Calculated properties

compound	space group	system	functional	remark	result
six-coordinated surface site of ScF3(100)	-	reaction Sc* + 3 F* + 2 SiBr4(g) → Sc vacancy + ScFBr2(g) + 2 SiFBr3(g) at a top Sc atom (originally bonded to 6 F), in-plane supercell area: 1.62 nm2	HSE06-D3(BJ)//r2SCAN+rVV10	r2SCAN+rVV10 missed its lab check on which materials etch; includes a rearrangement of the surface; the vacancy's form may be peculiar to r2SCAN+rVV10	overall energy of reaction per atom etched 4.31 eV
Pd2Si (palladium silicide)	#189	niobium impurity atoms dissolved, chemical potentials bounded by the elemental phases or spontaneous vacancy formation, competing compounds not considered	PBEsol on r2SCAN geometries	not checked against measurements; a lower, disordered structure isn't counted; this route is in doubt	Pd-rich equilibrium activation enthalpy of interstitial diffusion, with its most stable site as the zero of energy 4.03 eV; Si-rich equilibrium activation enthalpy of interstitial diffusion, with its most stable site as the zero of energy 4.19 eV
non-crystalline Ga-Zn oxide of metal composition Ga:Zn = 1:1	-	Zn atom (bonded to 4 O at 1.95 to 2.03 Å), undefected host, quenched structure no. 4	r2SCAN with semicore states	such values missed their lab check; a learned potential made the glass	⁶⁷Zn NQCC (C_Q) 14.1 MHz
Si(111), with one H on each top Si atom	-	etch step (*Si)2SiI2 → the surface without it + SiI2(g) (SiI2 leaving; once the site has reacted with 1 HI), 1.15 nm² cell	rev-vdW-DF2//r2SCAN+rVV10	r2SCAN+rVV10 missed its lab check on barriers; the product is barely a minimum; the saddle may be that of another motion	E(TS) − E(adsorbed products) 0.01 eV
gaseous SOBr2	-	name: thionyl bromide	binary-encounter-Bethe (BEB) theory on Hartree-Fock orbitals with an ωB97M-V threshold	this method missed its lab check	maximum total electron ionization cross section σ_max 11.4 Å²
nitrogen adatom on Si-terminated CoSi2(111) bearing 9.9 preadsorbed nitrogen atoms per square nanometre	-	periodic surface cell of 1.12 square nanometres	rev-vdW-DF2	the surface itself rearranges; the layer rearranges into a higher form than its reference, and a lower one may exist; may include a further rebuilding of the surface	net Bader charge of the adsorbate -2.03 e; ΔΦ_ads -0.01 eV; harmonic ν_max of the adsorbate 823 cm-1
bare Ir(111) slab	-	C atom (bonded to 3 H and C; one of 3 alike) of intact adsorbed tBuNH2, adsorbate coverage of 0.98 per nm²	r2SCAN on r2SCAN+rVV10 geometries	-	Bader atomic charge q(C) in the electronic ground state -0.01 e; QTAIM charge of C in the presence of the core hole, including the hole's charge -1.11 e; increase in the adsorbate's Bader electron population with the core hole (an overestimate of the charge transfer) 0.34; range (max − min) of C 1s shifts over like atoms in the initial-state approximation 0.28 eV
reaction Mo((CH3)3CN)2Cl2* → Mo((CH3)3CN)Cl2* + (CH3)3CN* on Mo(110) precovered with 6.8 Cl per nm²	-	periodic surface cell of 1.75 square nanometres	rev-vdW-DF2	-	breaking Mo-N bond distance at the TS 2.58 Å; ν‡ (magnitude of the imaginary frequency, fixed slab) 155 cm-1; Bader charge on the adsorbate in the transition state (net) -1.10 e; ZPVE correction to the forward barrier height -0.02 eV
the reaction ZrBr4* + AlI2* → AlBrI2* + ZrBr3* on Al-terminated D023-ZrAl3(110)	-	-	harmonic transition-state theory on rev-vdW-DF2	this method missed its lab check on barriers; further bonds break past the saddle	log10 of the site-normalized forward rate constant in s⁻¹ at unit coverages, 200 °C 5.3; log10 of the site-normalized forward rate constant in s⁻¹ at unit coverages, 300 °C 6.6; log10 of the site-normalized forward rate constant in s⁻¹ at unit coverages, 400 °C 7.5; 300 °C reverse rate constant per site at unit coverages, log10(k/s⁻¹) 10.1
CdI2-type HfS2	-	Pb atom occupying a Hf lattice site (Pb(Hf))	r2SCAN+rVV10 with HSE06 band edges	spin-orbit coupling matters here, and is left out; a charge may not be stable	double acceptor level (1-/2-) above E_v 0.91 eV; double acceptor level (1-/2-) below E_c 0.94 eV
polar orthorhombic (Pca21) ZrO2 with Gd on 12.5% of the cation sites and compensating vacancies on 3.12% of the O sites	-	(001) film at +2% biaxial strain, one quasi-random Zr28Gd4O62 cell, lowest unconstrained path found for polarization reversal in 32 formula units	DFT-PBEsol	not checked against measurements; a more distorted form of the stress-free polar phase is lower	ferroelectric switching barrier 19.3 meV per formula unit
solid Ga2(C5H10N)2(Me)4 (C5H10N has SMILES [NH-]C1CCCC1)	-	molecular crystal, space group P21, hypothetical packing copied from the Al analogue	PBE0-D4//rev-vdW-DF2	the same calculation in rev-vdW-DF2 missed its lab check on differences between like compounds; melting and decomposition are ignored; this method overstates metal-organics' vapor pressures, on average over tenfold	log10 of the 25 °C saturation vapor pressure in Pa -1.3; log10 of the 75 °C saturation vapor pressure in Pa 1.5; log10 of the 125 °C saturation vapor pressure in Pa 3.5; log10 of the 175 °C saturation vapor pressure in Pa 5.1; sublimation temperature T_sub at a vapour pressure of 1 mmHg 362 K
HfSiO4	I41/amd	Si on Hf's site next to a vacancy of O, charge 0, atom: O with 2 Si at 1.67 to 1.71 Å and 1 Hf at 2.19 Å, 1.7 Å from the defect	r2SCAN ΔSCF	such values missed their lab check	ΔBE(O 1s) vs. defect-free bulk 1.49 eV; initial-state O 1s binding-energy shift with respect to the pristine crystal 1.14 eV; screening contribution to the O 1s binding-energy shift with respect to the pristine crystal 0.35 eV
NH2* on Ru(10-15) bearing 2.4 pre-adsorbed N,N′-dimethylacetamidinate (Me-amd) ligands per nm²	-	1.69 nm² cell, Me-amd: N,N'-dimethylacetamidinate	rev-vdW-DF2	-	shortest N–Ru bond length between adsorbate and surface 2.11 Å; length of the N–H bond in the adsorbed state 1.02 Å
Hf on Si's site near the interface of Hf0.5Zr0.5O2/SiO2 on Si(001)	-	2.5 Å into the amorphous SiO2 from interface 2, the first interface of SiO2 with Hf0.5Zr0.5O2, at a site bonded to 4 O, Fermi level at the VBM of Si, against hcp Hf and Si	HISS	one site in one model; not converged with the cell's size; a hybrid's energy for a metal is a doubtful reference; not checked against measurements	E_form(q = 0) -0.77 eV
zinc-blende Si0.5Ge0.5	-	H-vacancy pair (H(i)–V(Si)), ordered compound, not a random alloy, M_tot(q = 0) = 1 μB, M_tot(q = -1) = 2 μB	HISS + one-dimensional multiphonon theory with HSE06 coupling	the spin is unsure; the carrier changes its orbital on the way; from an extrapolated curve; other routes probably dominate; such values missed their lab check badly, and real capture can be far faster	σ_n (direct multiphonon, 300 K, q = 0) 3.8e-24 cm²; σ_p (direct multiphonon, 300 K, q = -1) 8.7e-18 cm²
α-AlF3(01-12) at its sixfold site	-	ligand transfer F* + AlH(CH3)2 → H* + AlF(CH3)2, which hands H to a top Al atom (originally bonded to 6 F), 1.92 nm² cell	transition-state theory on RPBE//r2SCAN+rVV10	r2SCAN+rVV10 missed its lab check on barriers; a higher saddle may lie on the way; a lower path may exist	log10 of the rate constant of crossing the barrier in s⁻¹ from the start of the path, 150 °C 1.9; log10 of the rate constant of crossing the barrier in s⁻¹ from the start of the path, 250 °C 4.1; log10 of the rate constant of crossing the barrier in s⁻¹ from the start of the path, 350 °C 5.6
the gas-phase protolysis Ni(CH2CHCH2)Cp + CH3CH2OH → Ni(CH3CH2O)Cp + CH3CHCH2	-	-	PW6B95-D3(BJ)//ωB97X-D3(BJ)	the same calculation in ωB97M-V missed its lab check on activation energies	activation enthalpy at 298 K relative to the separated reactants on the triplet surface 58.2 kJ/mol
hydroxylated α-Al2O3(0001) slab carrying 15.3 bridging OH groups per square nanometre	-	reaction O-H* + SnMe(NMe2)3 → O-SnMe(NMe2)2* + HNMe2 (first ligand exchange), computational cell spanning 1.37 nm^2	r2SCAN+rVV10	other bonds change too	ZPE correction to the reaction energy from separated reactants to separated products 0.05 eV
transition state for diffusion of S into the Al-terminated γ-TiAl(110) surface	-	indices of the four-atom cell, 1.5 S atoms/nm², between its most stable site on the surface and that up to 2.15 Å deep	rev-vdW-DF2	the saddle leads to a state with a displaced host atom	frozen-host vibration frequency of the sulfur atom for the softer of its two modes transverse to the path 242 cm-1; higher frequency of the two S modes orthogonal to the reaction coordinate in a rigid host 366 cm-1
rhombohedral perovskite LaAlO3	-	N atom occupying an O lattice site (N(O)), total spin moment of 0 μB in the +3 charge state and 1 μB in the +2 charge state, with a metastable structure in the +3 charge state	DFT (r2SCAN)	one charge is never the lowest (negative U); one charge would lose its carrier to a band; from an extrapolated curve; such values missed their lab check	relaxation energy in charge state +3, from the equilibrium geometry of charge state +2 0.73 eV; relaxation energy in charge state +2, from the equilibrium geometry of charge state +3 4.80 eV
V_O near the interface of nitrided SiO2 on Si(001)	-	0.9 Å into the Si from interface 1, at a site bonded to 2 Si	hybrid DFT (HSE06)	one site in one model; shallow levels aren't counted	defect charge stable across the Si bandgap 0.00 e
a single Ag adatom on Pt(100)	-	-	transition-state theory on PBEsol with r2SCAN+rVV10's prefactor	the same calculation in r2SCAN+rVV10 missed its lab check on barriers; the prefactor is assumed, and may be tenfold off	adatom-surface atom exchange rate per path at 25 °C 2e-05 s⁻¹; adatom-surface atom exchange rate per path at 100 °C 0.054 s⁻¹; adatom-surface atom exchange rate per path at 250 °C 450 s⁻¹; adatom-surface atom exchange rate per path at 400 °C 66000 s⁻¹
bare 4H-SiC(11-20)	-	Hf atom (bonded to 4 Cl, and to C of the surface) of intact adsorbed HfCl4, adsorbate coverage of 0.93 per nm²	PBEsol ΔSCF on r2SCAN+rVV10 geometries	its lab check passed, but had no case like this; its calibration, in a metal, may not carry over; less sure, as electrons probably drifted into a level that the hole pulls down; less sure for a transition metal in a compound	Hf 4f7/2 core ionization energy (relative to the vacuum level of the surface with no adsorbate, calibrated using one experimental peak) 22.20 eV